Crystal	Space group	System	Functional	Minimum Be-Be distance [Å]
Be (beryllium)	P6_3/mmc, hexagonal	(11-20) face, outermost Be atom of a stepped slab, thickness 15.8 Å, in-plane cell 3.57 Å × 7.84 Å	r2SCAN	2.132